First-principles data

SiH3(NMe2) adsorbed on hydroxylated β-Ga2O3(010), with 5.8 terminal OH and 5.8 bridging OH per nm², coverage 0.73 × 10¹⁴ cm⁻², molecular state by ωB97M-V//r2SCAN+rVV10 (remark: not checked against measurements) → adsorption energy (negative if bound) -0.75 eV
EtOH adsorbed on Si(111), with one CH3 on each top Si atom, coverage 0.87 × 10¹⁴ cm⁻², molecular state by RPBE-D3//r2SCAN+rVV10 (remark: not checked against measurements) → adsorption energy (negative if bound) -0.22 eV
monoclinic HfO2 (space group P21/c), C on O's site next to C on O's site, in its lowest form at each charge by HSE06 (remark: the supercell may bias an open shell's anisotropy; its two charges lie on unlike sites or axes; not checked against measurements) → Fermi level above E_V at which the stable charge state changes between +1 and 0, for a hydrostatic volume change of -1.5% 3.798 eV, CTL (+1/0) referenced to the valence band edge, -2% in-plane biaxial strain on (001) 3.645 eV, CTL (+1/0) referenced to the valence band edge, +2% in-plane biaxial strain on (001) 3.724 eV, CTL (+1/0) referenced to the valence band edge at -1% strain, uniaxial loading along [100] 3.619 eV, CTL (+1/0) referenced to the valence band edge at +1% strain, uniaxial loading along [100] 3.752 eV
HI on unpassivated, bare W(110), coverage 0.88 × 10¹⁴ cm⁻², molecular state by RPBE (remark: the same calculation in r2SCAN+rVV10 missed its lab check; at best metastable, as a reacted form is lower in r2SCAN+rVV10) → adsorption energy (negative if bound) -0.30 eV
α-cristobalite SiO2(101) with 4.9 single silanols per nm², Si atom (in a molecule with no bond to the surface; bonded to N and 3 C) of intact adsorbed trimethyl(pyrrolidino)silane, coverage 0.61 per nm² by r2SCAN ΔSCF on r2SCAN+rVV10 geometries (remark: not checked against measurements) → core-level Si 2p3/2 binding-energy shift (relative to Si bonded to N and 3 C in gaseous SiMe3(NC4H8)) 0.35 eV, initial-state part of the Si 2p3/2 shift (relative to Si bonded to N and 3 C in gaseous SiMe3(NC4H8)) 0.96 eV, final-state (screening) part of the Si 2p3/2 shift (relative to Si bonded to N and 3 C in gaseous SiMe3(NC4H8)) -0.61 eV
m-ZrO2, H_i-H_i, ground-state configuration in each charge state by r2SCAN (remark: the pair may not be bound; not checked against measurements) → relaxation volume in charge state +2 with the Fermi level at the valence band maximum -0.9 Å3, charge-state +2 relaxation volume, Fermi level pinned to the conduction band edge -0.6 Å3, dE_f/dε_∥ ((001) biaxial strain, tension positive, charge state +2, E_F = E_VBM) -69 meV/%, formation energy change per unit tensile strain under [100] uniaxial stress, q = +2, E_F at the valence band maximum 61 meV/%
TiCl4 on amorphous Ta2O5 with 4.7 OH/nm², coverage 0.79 × 10¹⁴ cm⁻², molecular state by r2SCAN+rVV10 (remark: distant slab atoms move, so it may depend on the cell's size; one small patch, and a learned potential made the glass; the surface is metastable, as it has a lower form) → closest bonding distance of adsorbate Cl to surface Ta 2.60 Å, closest bonding distance of adsorbate Ti to surface O 2.02 Å, shortest O-H···Cl hydrogen bond length, from surface H to acceptor Cl 2.27 Å, largest Ti-Cl bond length change, adsorbed minus free molecule 0.336 Å
Al2SiO5 in non-crystalline form, one H2 molecule, at the bottleneck of one simulation cell, within a ring of 5 Al, 1 Si and 6 O, centered 1.75 Å from the nearest atom of the unperturbed glass, shortest contact H···O 1.90 Å by rev-vdW-DF2 on r2SCAN+rVV10 geometries (remark: not checked against measurements; a learned potential made the glass; counted from a lower form of the glass) → E_a for diffusion (highest transition state on the easiest route through the glass vs. the most stable site) 1.21 eV
polar orthorhombic (Pca21) Hf0.5Zr0.5O2 with Sb on 6.25% of the cation sites and compensating vacancies on 1.56% of the O sites, stress-free, one quasi-random Hf15Zr15Sb2O63 cell, single domain, axis 1 the long one and 3 along the polarization as counted from fluorite by LDA (remark: not checked against measurements) → stiffness matrix element C44 87 GPa, stiffness matrix element C55 90 GPa, stiffness matrix element C66 122 GPa
ZrB12 (space group Fm-3m), r2SCAN structure by HSE06 → product of bulk resistivity and electron mean free path, ρ₀λ, for constant mean free path 13.1 ×10⁻¹⁶ Ω m²
intermediate of the gas-phase reaction HfCpCl3 + SiH3OSiOSiH3 → Hf(SiCl(OSiH3)2)CpCl2, singlet, with both the old and the new bonds; second reactant: a molecular model of a twofold Si, which is a silylene; surface modeled: silica by PBE0-D3(BJ)//ωB97X-D3(BJ) (remark: not checked against measurements) → enthalpy change from the free reactants at 298 K -72.5 kJ mol⁻¹
wurtzite GaN with Ca on 16.7% of the cation sites and Hf on 16.7% of the cation sites, stress-free, one quasi-random Ga32Ca8Hf8N48 cell, uniform polarization reversal through the layered hexagonal structure by r2SCAN+rVV10 → mean anion travel with respect to the cation sublattice 1.206 Å, path-averaged effective charge of an anion -3.04 e